First-principles data

DD-PBE0 on HSE06 geometries run on Si, scandium interstitial (Scᵢ), charge 0, spin 3/2, about Td symmetry, nucleus: Si with 4 Si at 2.34 to 2.45 Å and 1 Sc at 2.79 Å, 2.79 Å from the atom with the most spin, mean of 6 alike (remark: the ground state is unsure; sensitive to the k-mesh; the isotropic part lacks core polarization) finished: isotropic ²⁹Si hyperfine coupling a = 1.47 MHz, axial ²⁹Si hyperfine coupling b (A∥ = a + 2b) = -2.37 MHz